According to r²SCAN, Y3IrAu2 (P4/mmm) has an unscreened Drude plasma frequency ħω_p of 5.35 eV, a minimum unscreened ħω_p over polarizations of 4.54 eV, a lowest plasmon excitation energy of 12.02 eV, a Q_LSP (−ε′/ε″) at 633 nm of 0.41, an absorptance averaged over the solar spectrum in the opaque limit of 38 % and a daylight transmittance of a 10 nm film of 51 %.